{"compound": "amorphous SiO2 surface model (OH coverage = 4.1 nm⁻²)", "system": "band of the Si-O stretch of O bonded to Hf and Si (one mode per cell) at the reacting site before the step O-H* + O-Hf(NEtMe)3* → (O)2Hf(NEtMe)2* + HNEtMe (earlier: Hf(NEtMe)4 binds at O-H and loses NEtMe as HNEtMe), 1.5 nm² cell", "method": "rev-vdW-DF2", "remark": "not checked against measurements; one small patch, and a learned potential made the glass", "IIR per cell (E ⊥ surface) [km/mol]": 160}